r²SCAN run on Ni8La2SiGe [Immm] finished: average distance d_avg from Ge to the 8 nearest atoms = 2.452 Å